{"formula": "WMo2Se3Te3", "sg": "Cm", "xc": "HSE06+D3", "cell parameter a [Å]": 13.89, "unit-cell edge length b [Å]": 3.380, "unit-cell edge length c [Å]": 10.66, "theoretical density [g/cm^3]": 8.093, "⟨dNN⟩ [Å]": 2.571, "β angle of the conventional unit cell [degrees]": 125.3}
{"formula": "InScGe2O7", "sg": "#5", "case": "Y substitutional on Sc, 1 in every 4 substituted", "xc": "DFT (r2SCAN)", "cell parameter a [Å]": 6.699, "unit-cell edge length b [Å]": 8.772, "unit-cell edge length c [Å]": 4.913, "⟨d⟩ from the doped site to its 6 NNs [Å]": 2.302, "per-atom volume change ΔV/V0 [%]": 0.899}
{"formula": "HfY2N3", "sg": "#164", "xc": "DFT (r2SCAN)", "cell parameter a [Å]": 3.347, "unit-cell edge length c [Å]": 8.300}
{"formula": "Al3Ga2PtSc3", "sg": "#189", "case": "Zr substitutional on Sc, 1 in every 9 substituted", "xc": "DFT (r2SCAN)", "cell parameter a [Å]": 6.682, "unit-cell edge length c [Å]": 4.101, "⟨d⟩ from the doped site to its 15 NNs [Å]": 3.135, "per-atom volume change ΔV/V0 [%]": -0.064}
{"formula": "GaCuMn", "sg": "#189", "case": "Ge substitutional on Ga, 1 in every 9 substituted", "xc": "DFT-PBEsol", "cell parameter a [Å]": 6.973, "unit-cell edge length c [Å]": 2.715, "⟨d⟩ from the doped site to its 12 NNs [Å]": 2.635, "per-atom volume change ΔV/V0 [%]": -0.178}
{"formula": "Pd3Te4", "sg": "#227", "xc": "DFT (r2SCAN)", "cell parameter a [Å]": 11.25}
{"formula": "Zr4In2N", "sg": "I41/amd", "case": "Hf substituting for Zr (14-fold site), 1 in 16", "xc": "DFT (r2SCAN)", "cell parameter a [Å]": 4.404, "unit-cell edge length c [Å]": 28.15, "⟨d⟩ from the doped site to its 2 NNs [Å]": 2.168, "per-atom volume change ΔV/V0 [%]": -0.245}
{"formula": "Al2Nb2Hf", "sg": "#127", "case": "Si substitutional on Al, 1 in every 12 substituted", "xc": "DFT (r2SCAN)", "cell parameter a [Å]": 7.169, "unit-cell edge length c [Å]": 3.444, "⟨d⟩ from the doped site to its 9 NNs [Å]": 2.680, "per-atom volume change ΔV/V0 [%]": -0.779}